DFT (r2SCAN) gives TaNb<sub>12</sub>Al<sub>3</sub> in Pmmm an ε′(633 nm) of -5.9 and an imaginary permittivity ε″ at 633 nm of 28. DFT (r2SCAN) gives Mg<sub>6</sub>AgSn in P-6m2 an ε′(633 nm) of -27 and an imaginary permittivity ε″ at 633 nm of 28. DFT (r2SCAN) predicts that V<sub>3</sub>Mn<sub>2</sub>Ru in P4/mmm has an ε′(633 nm) of 4.2 and an imaginary permittivity ε″ at 633 nm of 25. DFT (r2SCAN) predicts that ordered Hf<sub>0.75</sub>Ti<sub>0.25</sub>Pt in Pm has an ε′(633 nm) of 5.5 and an imaginary permittivity ε″ at 633 nm of 21.